DFT results

Calculations on the (100) surface of Ag2TeI4 [I4/m] (12.0 Å film) with LDA yield an electron affinity χ of 5.23 eV.
With r2SCAN, we obtain for the (111) facet of cubic Mg2RuH6 [Fm-3m] (15.2 Å thick film) an electron affinity χ of 2.01 eV.